DFT results

crystal & space group & system & method & remark & energy of substitution [eV] \\
\hline
La3Ag2Al7 & R-3m & Pb substituting for Ag, 1 in 8 & DFT (PBEsol) & - & 1.25 \\
6R-tantalum diselenide & R3m & substitutional nitrogen impurity at the selenium site (NSe) (site 3 of 4), site fraction 1/16 & PET-MAD-S 1.6 (machine-learned potential) & doubtful: it includes the strain energy of another functional's geometry & 0.51 \\